Y7MgNb8O32 in P1 | r²SCANh | ΔH_f: -3.35 eV/atom
V4W3Mo4 in C2/m | DFT (r2SCAN) | magnetic moment: 0.00 μB per atom
wolframite-type magnesium molybdate in P2/c | DD-r²SCANH with spin-orbit coupling | DD-r²SCANH direct–fundamental gap difference E_g,dir − E_g: 0.01 eV
KAgO in I4/mmm | r²SCAN+rVV10 | K_0: 36 GPa
MnCo5Ga2 in P4/mmm | DFT (r2SCAN) | ρ_calc: 8.81 g/cm3 | energy above the convex hull of competing phases: -25 meV per atom | cohesive energy: 4.24 eV/atom | electronic DOS g(E_F): 0.38 per eV per atom
PSBr in P21/c | the study of doping limits (r²SCAN+rVV10, against HSE06's band edges) | n-type dopability limit below the conduction-band minimum (CBM): 0.62 eV
RbCuHfS3 in Cmcm | an optimally tuned hybrid (PBE-based, with a spin-orbit correction) | computed energy difference ΔE_g between the smallest direct and fundamental band gaps using the optimally tuned (OT) hybrid: 0.01 eV
Gd5Y3O12 in C2/c | DFT (r2SCAN) | shear modulus: 61 GPa | Young modulus: 161 GPa
SrHfAs2 in R-3m | r²SCAN+rVV10 | ρ_calc: 7.10 g/cm3 | energy above the convex hull of competing phases: -104 meV per atom | cohesive energy: 5.03 eV/atom | electronic DOS g(E_F): 0.10 per eV per atom
TmCoSi in Pnma | DFT (r2SCAN) | shear modulus: 71 GPa | Young modulus: 176 GPa
iron germanium telluride in P63/mmc, (0001) facet | DFT (r2SCAN) | specific surface energy: 0.07 J m-2
Sc4HgS2 in Cmcm | DFT (r2SCAN) | ΔH_f: -1.41 eV/atom